## glaserite-type K3YV2O8
PBE+U results
energy of formation: -2.74 eV per atom

## Na3YV2O8 (P-3m1)
PBE+U results
energy of formation: -2.64 eV per atom

## ordered In0.5Ga0.5Bi (P4/mmm)
SevenNet-0 (machine-learned potential) results
energy of formation: 0.05 eV per atom

## NaLaS2 (R-3m)
PBE+D3(BJ) results
remark: doubtful: it includes the strain energy of another functional's geometry
energy of formation: -2.00 eV per atom

## ordered Cd0.25Zn0.75O (P1), P1 order with 42% unlike pairs
SevenNet-0+D3(BJ) (machine-learned potential) results
energy of formation: -1.34 eV per atom

## Nb3WSi2 (C2)
optB88-vdW results
remark: doubtful: it includes the strain energy of another functional's geometry
energy of formation: -0.37 eV per atom

## Ce3Sn (Pm-3m)
PET-OMat-S (machine-learned potential) results
energy of formation: -0.42 eV per atom

## ordered ZrS0.5Se1.5 (P3m1)
LDA results
energy of formation: -1.43 eV per atom

## CsBiO2 (R-3m)
PBE+D3(BJ) results
energy of formation: -1.26 eV per atom

## InAlN2 (P3m1)
PBEsol results
energy of formation: -0.62 eV per atom

## In2GaSb3 (C222)
MACE-MPA-0 (machine-learned potential) results
energy of formation: -0.13 eV per atom

## PbBi2Te4, nanosheet
PBEsol results
energy of formation: -0.24 eV per atom

## Sc3Ta3Cd2 (P-4m2)
PBE results
energy of formation: 0.13 eV per atom

## GeBiSb3Te7 (P3m1)
LDA results
energy of formation: -0.13 eV per atom

## Y3InN4 (I4/mmm)
PET-OMAD-S (machine-learned potential) results
energy of formation: -1.35 eV per atom

## Rb2SiF6 (Fm-3m)
SevenNet-0 (machine-learned potential) results
energy of formation: -3.13 eV per atom
experimental value: formation enthalpy = -2838 kJ/mol (single crystal, 298 K)

## Fe2Co4InGe (R-3m)
PBE results
energy of formation: -0.06 eV per atom

## Fe2PtNi9 (P4/mmm)
PBEsol results
energy of formation: -0.07 eV per atom

## Ge5C3 (Pm)
r²SCAN results
energy of formation: 0.55 eV per atom

## Hf2ZrSnSe8 (I-42m)
r²SCAN results
energy of formation: -1.05 eV per atom

## GaB4As5 (R3m)
PBE results
remark: doubtful: it includes the strain energy of another functional's geometry
energy of formation: 0.07 eV per atom

## ordered InGa0.5Al0.5O3 (P-6m2)
LDA results
remark: doubtful: it includes the strain energy of another functional's geometry
energy of formation: -2.32 eV per atom

## NbAs2 (Pa-3)
PET-OMat-S (machine-learned potential) results
energy of formation: 0.16 eV per atom

## Y3ScO6 (P3m1)
TPSS results
remark: doubtful: it includes the strain energy of another functional's geometry
energy of formation: -3.57 eV per atom

## B2NAs (P-6m2)
rev-vdW-DF2 results
energy of formation: 0.69 eV per atom

## Ca3MnGe2O8 (C2/c)
PBE+U results
energy of formation: -2.72 eV per atom

## Na2VO3 (Cmc21)
PBEsol results
energy of formation: -2.11 eV per atom

## Ag4FCl3 (P4/mmm)
rSCAN results
remark: doubtful: it includes the strain energy of another functional's geometry
energy of formation: -0.74 eV per atom

## BiSc2Ga3N6 (P3m1)
PET-MAD-S 1.6 (machine-learned potential) results
energy of formation: -0.61 eV per atom

## In4GaPAs4 (I-4m2)
TPSS results
remark: doubtful: it includes the strain energy of another functional's geometry
energy of formation: -0.21 eV per atom

## Zr3N4 (I-43d)
PBE results
energy of formation: -1.38 eV per atom

## PdTaVS6, nanosheet
MACE-MPA-0 (machine-learned potential) results
energy of formation: -0.65 eV per atom